| Formula | Space group | Case | Functional | Change of volume [Å³ per solute atom] |
|---|---|---|---|---|
| CoNiSi₄ | P4/mmm | dilute C-for-Si substitution | r2SCAN | -3.8 |